Computed values

ordered Sn0.8Ge0.2SSe, V_{S}^{×} center (site 2 of 5) in a sheet, 30-atom supercell / HSE06 (remark: doubtful) / electron affinity 5.01 eV
Ni2 Pd1 Sn4 (10-11) surface (R-3m), 10.6 Å slab / r2SCAN / work function 4.52 eV